{"formula": "gas-phase reaction CH2CHCHCHCCH → CH2CHCCCCH + H2", "xc": "optB88-vdW//PBE0-D3(BJ)", "remark": "not checked against measurements", "ΔH_298K of reaction [kJ/mol]": 153.8}
{"formula": "bare rutile SnO2(110)", "case": "ordered monolayer of the thiol C18H38S (R-SH → RS* + H*, R = octadecyl, H* on a surface anion), 2.33 molecules/nm², 1 per cell", "xc": "rev-vdW-DF2", "remark": "this kind of calculation missed its lab check; sensitive to the slab's thickness; such tilts were far too large", "tail tilt angle θ from the surface normal [°]": 66}
{"formula": "HF adsorbed on a free monolayer of MoS2, with one top S in 16 missing", "case": "coverage 0.72 per nm², intact", "xc": "HSE06-D3//r2SCAN+rVV10", "remark": "not checked against measurements", "adsorbate binding energy Eb (more negative = stronger binding) [eV]": -0.22}
{"formula": "the aqueous cleavage of the V-O bond of VO(OH)2-OVO(OH)2 (a cluster model of V2O5) by HF2⁻", "case": "3 further explicit waters, etchant at 1 mol/L, a path on which the metal first binds the new group", "xc": "ωB97M-V/SMD//B3LYP-D4", "remark": "this method missed its lab check; includes the metal's uptake of water; the metal may hold too few waters; forms with a further bridge, which can be much lower, were left out", "electronic energy of the post-reactive complex measured from the reactants at infinite separation [kJ/mol]": -81.9}
{"formula": "normal As-As bond close to the interface between Al₂O₃ and the As-terminated In₀.₅Ga₀.₅As(001) surface", "case": "1.2 Å into the In0.5Ga0.5As from interface 1, the upper As-terminated (001) face of In0.5Ga0.5As against Al2O3, total charge 0, reaction: among the atoms of As-As + HF, a step that breaks As-As, Al-O and F-H and forms As-As, As-H, Al-F and Al-F", "xc": "RPBE", "remark": "one path at one site in one model; a more direct path may be much lower; an end point may not be fully relaxed; not checked against measurements", "reverse barrier [eV]": 1.50}
{"formula": "a-InGaZnO₄ cooled at a rate of 270 × 10¹² K/s", "case": "Ga atom (bonded to 5 O at 1.83 to 2.05 Å), quenched structure 8, no defects", "xc": "r2SCAN with semicore states", "remark": "such values missed their lab check; a learned potential made the glass", "⁷¹Ga QCC (C_Q) [MHz]": -18.5}
{"formula": "trinickel silicide", "sg": "Pm3̄m", "case": "Si on the Ni site (SiNi)", "xc": "LAK + defect scattering theory", "remark": "not checked against measurements; may not be converged with the cell's size", "dρ_0/dc (c → 0) [μΩ cm per at.%]": 43.4}
{"formula": "tungsten", "sg": "Pm3̄n", "case": "Coᵢ migration", "xc": "r2SCAN", "remark": "not checked against measurements", "dissolution energy of Co at the rate-limiting saddle point (reference: bulk cobalt) [eV]": 5.54}